Computed values

Σ3 (110) twist grain boundary in bcc Mo, tensile test normal to the boundary, 0 K, zero in-plane strain, 39-site bicrystal, min. width 2.7 Å, GB separation 15 Å, 450 eV cutoff, strain defined on the clean bicrystal length by DFT-r2SCAN => Mo–Mo distance across the most strained bond at 0% strain 2.70 Å, largest inscribed sphere radius at 0% strain, with atoms treated as points 1.9 Å